Simulation summary

ilmenite-type ZnTiO3 in R-3 by HSE06 -> average volume per atom 10 Å3/atom
Sr3Ga2As4 in C2/m by r2SCAN -> average volume per atom 27 Å3/atom
Co1 Ni1 Ti4 in Cmmm by EAM (force field) -> average volume per atom 15 Å3/atom
Ca2IrZn6 in P-3m1 by PBEsol -> average volume per atom 17 Å3/atom
ZrNiAuAl in P-3m1 by SevenNet-0 (machine-learned potential) -> average volume per atom 17 Å3/atom
LaYPt2 in Amm2 by PET-OMAD-S (machine-learned potential) -> average volume per atom 23 Å3/atom
Ca1 In1 Mg1 in P4/nmm by r2SCAN+SOC -> average volume per atom 28 Å3/atom
Co4 Hf3 Si4 V1 in Pm by r2SCAN -> average volume per atom 14 Å3/atom
PbGe3SSe3 in Cm by PBEsol -> average volume per atom 23 Å3/atom
Fe1 Ni2 Pd1 Pt1 in P1 by r2SCAN -> average volume per atom 13 Å3/atom
Au2 Cu1 Pb1 Te4 in Fmm2 by PBEsol -> average volume per atom 30 Å3/atom
W2IrRh in I4/mmm by PBEsol -> average volume per atom 15 Å3/atom